Compound; Symmetry; System; Functional; Result
As2Hg4Sr; R-3m; -; r2SCAN; "unit-cell parameter a 5.028 Å; length of lattice vector c 24.50 Å; density 9.658 g/cm^3; ⟨d_NN⟩ 2.929 Å; average distance d_avg from As to the 11 nearest atoms 3.217 Å"
LaLuO3; P2/c; 2 + 2 superlattice; HSE06; "density 8.277 g/cm^3; ⟨d_NN⟩ 2.247 Å; unit-cell parameter a 5.924 Å; b lattice parameter 7.432 Å; length of lattice vector c 6.599 Å; conventional unit-cell parameter β 91.85 °"
LuScMn2Ru2Si2Ge2; C222; 1 + 1 superlattice; PBEsol; cell volume per atom 15.7 A^3/atom
AuPdTa5V; Pm; (2,2) superlattice; r2SCAN; "density 15.35 g/cm^3; ⟨d_NN⟩ 2.627 Å; unit-cell parameter a 5.104 Å; b lattice parameter 5.169 Å; length of lattice vector c 10.33 Å; conventional unit-cell parameter β 90.01 °"
C2HfN2TaTi2; C2/m; (2,2) superlattice; PBEsol; cell volume per atom 10.5 A^3/atom
CaCu2Sn2; C2/m; -; RPA@r2SCAN; formation enthalpy -0.34 eV/atom
L21 AlNi2Ta; -; -; PET-OMat-S (machine-learned potential); cell volume per atom 13.3 A^3/atom
Mo3NbTaTi; P2/c; (2,2) superlattice; PBEsol; cell volume per atom 16.1 A^3/atom